DFT results

Within r²SCAN, Tc2Si in Pnma (remark: the magnetic order is undecided) is found to have a largest atomic moment of 0.38 μB, a magnetisation of 0.00 T, a size of the spin polarisation at Fermi level of 0.00 % and a lead of parallel spins over the best other order of -2 meV per magnetic atom. Cu3Mg2O5 in Cmmm was studied in r2SCAN+U, where its largest atomic moment equals 0.57 μB, its magnetisation equals 0.00 T and its lead of parallel spins over the best other order equals -142 meV per magnetic atom. Within r²SCAN, Ba3O in Cmme (remark: the magnetic order is undecided) is found to have a largest atomic moment of 0.13 μB, a magnetisation of 0.02 T and a size of the spin polarisation at Fermi level of 41 %. Within r²SCAN, InTi4S8 in F-43m is found to have a largest atomic moment of 0.52 μB, a magnetisation of 0.00 T, a size of the spin polarisation at Fermi level of 0.00 % and a lead of parallel spins over the best other order of -10 meV per magnetic atom. AlGd3S7Zn in P63 was studied in r²SCAN (remark: the magnetic order is undecided), where its largest atomic moment equals 6.98 μB, its magnetisation equals 0.00 T and its lead of parallel spins over the best other order equals -1 meV per magnetic atom. Within r²SCAN, Gd2O7Si2 in Pnma (remark: the magnetic order is undecided) is found to have a largest atomic moment of 6.85 μB, a magnetisation of 0.00 T and a lead of parallel spins over the best other order of -1 meV per magnetic atom. Al4Ga4Mn4Y in I4/mmm was studied in r²SCAN, where its largest atomic moment equals 2.93 μB, its magnetisation equals 0.63 T, its size of the spin polarisation at Fermi level equals 27 % and its lead of parallel spins over the best other order equals 10 meV per magnetic atom. Within r²SCAN, MnOs in Pmma is found to have a largest atomic moment of 3.20 μB, a magnetisation of 0.00 T, a size of the spin polarisation at Fermi level of 0.00 % and a lead of parallel spins over the best other order of -15 meV per magnetic atom.